At the PBEsol level, a rutile TiO₂ supercell (16 formula units) with 1 Zn and 1 W substituting for Ti atoms (lowest-energy configuration found, zero stress, space group Fmm2) (remark: not checked against measurements; its symmetry isn't settled; a negative frequency is imaginary) shows a lowest zone-centre optical mode frequency (48-atom cell, LO–TO splitting neglected) of -9 cm^-1 and a highest Γ-point optical phonon frequency (48-atom cell, without LO-TO splitting) of 856 cm^-1.